First-principles data

r²SCAN+U+rVV10 predicts that VF3·2H2O (space group P2_1/c) has a net magnetization of 0.00 μB/atom.
r²SCAN gives CsKNpO4 (space group I4mm) a net magnetization of 0.00 μB/atom.
r²SCAN gives Mn4Pd5Pt (space group C2/m) a net magnetization of 0.00 μB/atom.
r²SCAN predicts that ordered FeGa0.2Al0.8 (space group P4/mmm) has a net magnetization of 0.00 μB/atom.
r²SCAN+U gives CuMoO3F2 (space group P2_1/m) a net magnetization of 0.00 μB/atom.
r²SCAN gives RhPd6Ag (space group P4/mmm) a net magnetization of 0.44 μB/atom.
r²SCAN predicts that EuAgP4O12 (space group P21/c) has a net magnetization of 0.33 μB/atom.
r²SCAN gives K4NpTa3O12 (space group Im-3m) a net magnetization of 0.10 μB/atom.